| Compound | Case | Functional | Remark | Marcus barrier height for electron trapping at the defect with charge +2 [eV] | Height of the crossing point above the initial-state minimum in the configuration coordinate diagram, hole capture at q = +1 [eV] | Marcus-theory energy barrier to hole capture, initial charge +1 [eV] |
|---|---|---|---|---|---|---|
| GaN (gallium mononitride) | vacancy-Mg pair (V(Ga)–Mg(Ga)), spin magnetic moments of 2 and 1 μB in charge states +2 and +1, respectively | HISS | the same atoms are lower as another defect; such barriers missed their lab check, and real ones can be far lower | 1.75 | 0.02 | 0.01 |